r2SCAN+U run on NiCr2O4 in Ima2, No. 46, temp. 300 K finished: intragranular κ_lat along the a axis (grain size 100 nm) = 9.3 W/(m K), b-axis lattice thermal conductivity of a single 100 nm grain = 7.8 W/(m K), lattice contribution to the thermal conductivity along c within one grain of size 100 nm = 10 W/(m K)
r2SCAN run on NaSr3NbO6 in R-3c, No. 167, temp. 300 K finished: intragranular κ_lat along the a axis (grain size 100 nm) = 2.8 W/(m K), b-axis lattice thermal conductivity of a single 100 nm grain = 2.8 W/(m K), lattice contribution to the thermal conductivity along c within one grain of size 100 nm = 3.0 W/(m K)
r2SCAN+rVV10 run on RbMg4Sb3 in P4/mmm, No. 123, temp. 300 K finished: intragranular κ_lat along the a axis (grain size 100 nm) = 2.0 W/(m K), b-axis lattice thermal conductivity of a single 100 nm grain = 2.0 W/(m K), lattice contribution to the thermal conductivity along c within one grain of size 100 nm = 0.39 W/(m K)
r2SCAN run on Ag2CuSbS4 in I-42m, at 300 K finished: intragranular κ_lat along the a axis (grain size 100 nm) = 0.88 W/(m K), b-axis lattice thermal conductivity of a single 100 nm grain = 0.88 W/(m K), lattice contribution to the thermal conductivity along c within one grain of size 100 nm = 0.53 W/(m K)
r2SCAN run on MnGa2Se4 in I-42m, No. 121, temp. 600 K finished: intragranular κ_lat along the a axis (grain size 100 nm) = 3.3 W/(m K), b-axis lattice thermal conductivity of a single 100 nm grain = 3.3 W/(m K), lattice contribution to the thermal conductivity along c within one grain of size 100 nm = 1.5 W/(m K)
r2SCAN run on SrSiO3 in P-1, at 300 K finished: intragranular κ_lat along the a axis (grain size 100 nm) = 1.7 W/(m K), b-axis lattice thermal conductivity of a single 100 nm grain = 1.8 W/(m K), lattice contribution to the thermal conductivity along c within one grain of size 100 nm = 1.7 W/(m K)
r2SCAN+rVV10 run on BaMgSbF in P4/nmm, No. 129, temp. 600 K finished: intragranular κ_lat along the a axis (grain size 100 nm) = 1.9 W/(m K), b-axis lattice thermal conductivity of a single 100 nm grain = 1.9 W/(m K), lattice contribution to the thermal conductivity along c within one grain of size 100 nm = 1.1 W/(m K)
r2SCAN run on perovskite LuGaO3, temp. 600 K finished: intragranular κ_lat along the a axis (grain size 100 nm) = 2.6 W/(m K), b-axis lattice thermal conductivity of a single 100 nm grain = 2.7 W/(m K), lattice contribution to the thermal conductivity along c within one grain of size 100 nm = 2.7 W/(m K)